Simulation summary

orthorhombic ScAlO₃(100) slab (space group Pnma) / band alignment (HSE06, as a correction to r2SCAN) / conduction-band discontinuity ΔEC relative to cubic SiC at the HSE06 level: 2.66 eV / HSE06 hole injection barrier from cubic SiC: 1.78 eV / HSE06 limiting barrier height for carriers from cubic SiC at the most stable facet: 1.78 eV